First-principles data

Compound & Symmetry & System & Method & Remark & Result \\
\hline
hydroxylated monoclinic ZrO2(-111), with 4.5 bridging OH per nm², carrying the product of O-H* + MoO2Cl2 → O-MoO2Cl* + HCl & - & H2 adsorbed, 1.33 nm² supercell & transition-state theory on ωB97M-V//r²SCAN+rVV10 & not checked against measurements; the precursor's own reaction is doubtful & log10 of the rate coefficient for molecular desorption in s⁻¹ at 150 °C 12.7; log10 of the rate coefficient for molecular desorption in s⁻¹ at 250 °C 12.9; log10 of the rate coefficient for molecular desorption in s⁻¹ at 350 °C 13.1 \\
a-In-Ga-O (cation ratio In:Ga = 1:5) & - & Ga atom (neighbours O at 1.83, 1.84, 1.85 and 1.85 Å; nearest metal Ga at 2.85 Å; 4.64 Å from the defect) at an O vacancy (charge +1; the missing O was bonded to 3 Ga; nearest metals Ga at 1.7 Å, Ga at 1.8 Å, Ga at 2.3 Å, Ga at 2.7 Å and Ga at 3.4 Å) & DFT-r2SCAN & a learned potential made the glass; the structure isn't a minimum in HSE06; this form is never the stable one in HSE06 & s-like net spin within the atom's PAW radius 0.003 electrons; p component of the local spin magnetization in the PAW sphere 0.003 electrons; d-orbital spin population in the atom's PAW sphere 0.000 electrons \\
the reaction SiCl2OCH3* → SiClOCH3* + Cl* on Si-terminated TaSi2(10-12) & - & - & harmonic transition-state theory on RPBE//rev-vdW-DF2 & the surface itself rearranges & log10 of the forward rate constant in s⁻¹ at 200 °C 3.4; log10 of the forward rate constant in s⁻¹ at 300 °C 4.9; log10 of the forward rate constant in s⁻¹ at 400 °C 5.9; log10(k$_{rev}$/s⁻¹) at 300 °C, per site at unit coverages 8.2 \\
adsorbed HCN on Si-terminated tetragonal WSi$_2$(112) & - & - & rev-vdW-DF2 & this method missed its lab check; the surface itself rearranges & adsorption energy, with more negative values meaning stronger binding -1.60 eV; formation energy relative to CH$_4$(g), NH$_3$(g) and H$_2$(g) 1.62 eV \\
α-alumina & - & rhodium interstitial (Rh$_\text{i}$), total spin moment of 1 μB in the +2 charge state and 2 μB in the +1 charge state & DFT-r2SCAN & this method missed its lab check & double donor level (2+/+) above E$_v$ 3.15 eV; double donor level (2+/+) below E$_c$ 4.00 eV \\
cubic Y2O3 & Ia-3 & interstitial Li, in the lowest form on its migration path & DFT-PBEsol & not checked against measurements & trace of the relaxation volume tensor for q = +1, E$_F$ at the VBM 3.8 Å^3; V$_{rel}$ (q = +1, E$_F$ = CBM) 7.9 Å^3 \\
reaction Ni(dmap)* → Ni(CH3N(CH3)CHCH(CH3)O)* + H* on Ni/Si-terminated NiSi(111) & - & dmap: 1-dimethylamino-2-propoxide & rev-vdW-DF2 & this method missed its lab check & activation energy (E$_a$) relative to the adsorbed reactant state 1.56 eV \\
lone Rh adatom on Rh(111) capped with one pseudomorphic Cu monolayer & - & - & DFT-PBEsol & the added element's arrangement is assumed & shortest distance to an Cu atom at the transition state of the lowest-barrier hop 2.34 Å; height h at the TS of the most favorable hop, above the top atom of the clean surface 1.57 Å; q$_{Bader}$(TS), lowest-barrier hop -0.21 e; adatom spin moment magnitude (Hirshfeld) at the lowest-barrier hopping saddle point 0.53 μB \\
clean NiAl(110) surface & - & surface Al atom (bonded to 8 Ni and 6 Al, and to N of the adsorbate; 2.0 Å below the adsorbate-free surface's top heavy atom) beside adsorbed atomic N, areal coverage of 1.08 per square nanometer & r²SCAN ΔSCF on r²SCAN+rVV10 geometries & its lab check passed, but had no case like this; its calibration, in a metal, may not carry over; a bond of the surface opens & Al 2p3/2 core-level binding energy (CLBE, Fermi-level reference, aligned to one measured peak) 72.85 eV \\
Si(110) with hydrogen termination & - & reaction SiH3CH3(g) + H* → SiH2CH3* + H2(g) (exchange with a surface group; the molecule's Si atom gives one of its own H atoms to the leaving group, and takes the surface's) at a surface Si atom, 1.25 nm² supercell & HSE06-D3(BJ)//r²SCAN+rVV10 & its k-points omit Γ, so the gap may be too wide & calculated pre-reaction bandgap of the thin slab with surface states included 2.51 eV; E$_{HOMO}$ − E$_{vac}$ of the slab before the reaction step -5.53 eV; energy of the slab's lowest unoccupied state relative to the vacuum level before reaction -3.02 eV; calculated energy gap of the thin slab including surface states at the reaction's saddle point 2.51 eV; calculated thin-slab E$_g$ including surface states after reaction and desorption of any gaseous byproduct 2.49 eV; post-reaction HOMO level of the slab relative to E$_{vac}$ (any gaseous by-product removed) -5.40 eV \\
amorphous Ga-Zn oxide (Ga:Zn = 2:1) & - & O atom (bonded to 2 Ga and 1 Zn; 2.96 Å from the defect) at an O vacancy (charge +2; the missing O was bonded to 3 Ga; nearest metals Ga at 2.2 Å, Ga at 2.2 Å, Ga at 2.8 Å, Ga at 3.3 Å and Zn at 3.4 Å) & DFT-r2SCAN & not checked against measurements; a learned potential made the glass; includes a lasting rearrangement of the glass; without the cell's charged background, about 0.2 eV higher per unit of positive charge; with the core hole its sign may differ & ΔE$_B$(O 1s, initial state) with respect to the pristine-film O average -0.14 eV; initial-state oxygen 1s core-electron binding energy minus that of the same atom without the defect 0.38 eV \\
monoclinic hafnium oxide & P2$_1$/c & pair made of a carbon atom occupying an oxygen lattice site and a carbon atom occupying an oxygen lattice site (C$_\text{O}$–C$_\text{O}$), charge -1, spin 1/2, on the O site with 4 Hf at a mean 2.20 Å and the O site with 3 Hf at a mean 2.08 Å, about C1 symmetry, nucleus: C with 1 C at 1.47 Å and 3 Hf at 2.14 to 2.23 Å, part of the defect and with the most spin & DFT-HSE06 & - & ¹³C isotropic hyperfine parameter a$_{iso}$ 25.1 MHz; axial component b of the carbon-13 hyperfine tensor (A∥ = a + 2b) 33.2 MHz; ∫(ρ↑ − ρ↓) dV over the atom's Voronoi cell 0.408 electrons; spin-up minus spin-down s occupation in the atom's PAW sphere 0.010 electrons; integrated p spin density inside the atomic PAW sphere 0.179 electrons \\